Computed values

| compound | symmetry | case | observed | functional | remark | result |
|---|---|---|---|---|---|---|
| Si adatom on MnP-structured RhSi(010) with mixed Rh–Si termination | - | ideal bulk-truncated surface | - | PBEsol | not checked against measurements | effective formation energy E<sub>f</sub>,eff at T = 300 °C, referenced to the stoichiometric bulk 0.39 eV |
| amorphous Ga-Zn-O with Ga:Zn = 5:1 | - | O vacancy (charge +1; the missing O was bonded to 2 Ga and 1 Zn; nearest metals Ga at 1.9 Å, Ga at 1.9 Å, Zn at 2.6 Å, Ga at 3.1 Å and Ga at 3.3 Å) | - | HSE06 on r²SCAN geometries | not checked against measurements; a learned potential made the glass; this form is never the stable one in HSE06 | standard deviation σ of the entire In, Ga and H hyperfine pattern in ESR 41.7 mT; overall ESR hyperfine broadening from In, Ga and H nuclei (standard deviation σ, single dominant nucleus excluded) 27.7 mT; participation ratio P of the spin distribution (~170-atom cell, whole cell = 1) 0.043 |
| C<sub>6</sub>H<sub>6</sub> adsorbate layer on the mixed Si–Ti termination of C54 TiSi<sub>2</sub>(131) (axis convention a < b < c) | - | surface cell area 1.11 nm² | - | r²SCAN+rVV10//rev-vdW-DF2 | not checked against measurements | mean adsorption energy (per adsorbate, negative for favorable adsorption) at a surface density of 0.9 nm⁻² -1.47 eV; mean adsorption energy (per adsorbate, negative for favorable adsorption) at a surface density of 1.8 nm⁻² -1.17 eV; mean adsorption energy (per adsorbate, negative for favorable adsorption) at a surface density of 2.7 nm⁻² -1.03 eV |
| CCHCHCHC adsorbed on N-precovered Ru(0001) with 3.9 N atoms per nm² | - | surface cell area 1.02 nm² | - | optB88-vdW//rev-vdW-DF2 | the same calculation in rev-vdW-DF2 missed its lab check on clean surfaces; the layer rearranges into a higher form than its reference, and a lower one may exist; the search may have missed a lower arrangement of the layer | ΔE<sub>f</sub> [CH<sub>4</sub>(g)/H<sub>2</sub>(g) reference] 4.94 eV; change in adsorption energy relative to the clean surface (positive = weaker binding) 1.00 eV |
| α-TeO<sub>2</sub> | P4<sub>1</sub>2<sub>1</sub>2 | zinc on the tellurium site | - | HSE06 | a further charge may be stable | highest thermodynamically stable charge state 0.00 e; lowest thermodynamically stable charge state -2 e |
| adsorbed CH<sub>2</sub>CNCH<sub>2</sub> on Al/Rh-terminated RhAl(110) | - | - | - | rev-vdW-DF2 | this method missed its lab check | reaction energy to form it from the gases CH<sub>4</sub>, NH<sub>3</sub> and H<sub>2</sub> 3.79 eV |
| the aqueous equilibrium [Bi(H2O)8]³⁺ + NO3⁻ ⇌ [Bi(NO3)(H2O)7]²⁺ + H2O | - | ligand, in any protonation state: nitrate | - | DLPNO-CCSD(T)/CBS//B3LYP-D4 plus ωB97M-V/SMD solvation with no outer waters | the same calculation in ωB97M-V/SMD missed its lab check; the method's mean absolute error on like measurements is 9.5 log units | log10 of the stability constant at 25 °C 3.6 |
| N1 Ti1 | Fm-3m | (201) face, non-reconstructed, misoriented from the (100) plane | N1 Ti1 (Fm-3m): work function 4.7 eV | PBEsol | not checked against measurements | E<sub>vac</sub> − E<sub>F</sub> 3.03 eV |